Q: What does PBE give for BaCeO₂F₂ (space group R3m, rhombohedral)?
A: The stiffness matrix element C33 is 142.7 GPa, the stiffness matrix element C44 is 47.13 GPa, the ν_VRH is 0.349, the longitudinal sound speed in the polycrystalline material is 4.806 km/s, the aggregate shear-wave velocity V_S is 2.313 km/s and the Debye temperature from elastic constants is 302.3 K.

Q: What does PBEsol give for Cd4HgTe5 (space group R3m)?
A: The stiffness matrix element C33 is 67.99 GPa and the stiffness matrix element C44 is 12.16 GPa.

Q: What does PBEsol give for Zn₄S₃Te (space group P3m1, trigonal)?
A: The stiffness matrix element C33 is 132.7 GPa, the stiffness matrix element C44 is 25.07 GPa, the ν_VRH is 0.305, the longitudinal sound speed in the polycrystalline material is 4.802 km/s, the aggregate shear-wave velocity V_S is 2.545 km/s and the Debye temperature from elastic constants is 305.6 K.

Task: estimate the PBE result for ScInN2 (space group P3m1).
Answer: stiffness matrix element C33 163.1 GPa, stiffness matrix element C44 47.39 GPa, ν_VRH 0.335, longitudinal sound speed in the polycrystalline material 6.162 km/s, aggregate shear-wave velocity V_S 3.071 km/s and Debye temperature from elastic constants 413.7 K